compound & system & theory & remark & result \\
\hline
Ge(111), with one H on each top Ge atom & etch step (*Ge)SiCl3 + H2O(g) → *GeH + SiCl3(OH)(g) (H2O breaking the last Si-Ge back bond), 1.25 nm² cell & r2SCAN+rVV10 & its k-points omit Γ, so the gap may be too wide & vacuum-referenced energy of the slab's lowest unoccupied state after reaction and desorption of any volatile product -3.20 eV \\
amorphous Al₂O₃ with 7.2 × 10¹⁴ F atoms/cm² & etch step *AlF + *O + HF(g) + HF(g) → *AlF-F + *O-H + HF(g) (HF splitting its H-F bond over AlF and O, with a second HF as the proton's relay), one Al at the site, coordinated before reaction to one F (1.78 Å) and four O (1.80, 1.88, 1.88, 1.88 Å), cell area 1.11 nm² & HSE06-D3(BJ)//r2SCAN+rVV10 & one patch of a glass that a learned potential made; one site of one small amorphous model; the surface is metastable, as it has a lower form & vacuum-referenced energy of the slab's lowest unoccupied state after reaction and desorption of any volatile product -4.17 eV \\
SiO₂ (amorphous, OH coverage 4.1 nm⁻²) & reaction O-H* + O-BF2* → (O)2BF* + HF (later ligand exchange; following O-H* + BF3 → O-BF2* + HF; the grafted B is bonded to one O and one OH of the surface), lateral cell size 1.45 nm² & HSE06-D3(BJ)//r2SCAN+rVV10 & one patch of a glass that a learned potential made & E_LUMO − E_vac of the slab after reaction, with any gaseous byproduct removed -1.62 eV \\
β-Si₃N₄(0001) with respective NH₂ and NH surface densities of 6.0 and 6.0 nm⁻² & reaction N-Zr(C5H5)(NMe2)2* + N2H4 → N-Zr(C5H5)(NMe2)(NHNH2)* + HNMe2 (co-reactant's ligand exchange; following N-H* + ZrCp(NMe2)3 → N-Zr(C5H5)(NMe2)2* + HNMe2; the grafted Zr is bonded to one NH of the surface), lateral cell size 1.50 nm² & HSE06-D3(BJ)//r2SCAN+rVV10 & - & E_LUMO − E_vac of the slab after reaction, with any gaseous byproduct removed -0.74 eV \\